Calculated properties

When an O atom (bonded to 1 In, 1 Ga and 1 Zn; 3.17 Å from the defect) at an O vacancy holding one H (charge -1; as H on metal; the missing O was bonded to 3 In; nearest metals In at 1.9 Å, In at 1.9 Å, In at 2.0 Å, Zn at 2.9 Å and Ga at 3.5 Å) in InGaZnO4 quenched into the amorphous state at 3 K ps⁻¹ is calculated with r²SCAN (remark: not checked against measurements; a learned potential made the glass; metals trap two of the electrons, and in HSE06 such forms are almost never as stable as charge +1; includes a lasting rearrangement of the glass; without the cell's charged background, about 0.2 eV higher per unit of positive charge; with the core hole its sign may differ), the initial-state ΔBE(O 1s) vs. the O mean in the defect-free film is -0.36 eV and the initial-state oxygen 1s core-electron binding energy minus that of the same atom without the defect is -0.07 eV.